With r2SCAN+rVV10, we obtain for RbAgPuCl5 (space group C2/c) a magnetisation of 0.24 T.
With HSE06, we obtain for Li2NiMn(PO4)2 (space group P2_1/m) a calculated least direct gap of 4.35 eV.
With r2SCAN shifted to the HSE06 gap, we obtain for K2SnAs2O6 (space group P-3m1) an onset of direct absorption at 1 per μm of 4.72 eV, a calculated onset above band gap of 0.55 eV, an onset of direct absorption at 10 per μm of 5.39 eV, a direct absorption at 589 nm of 0.00 per μm and an efficiency of an ideal solar cell 0.5 μm thick by direct absorption of 0.0 %.
With r2SCAN+rVV10, we obtain for SnHSe2 (space group Pm) a volume of 24.9 Å³/atom.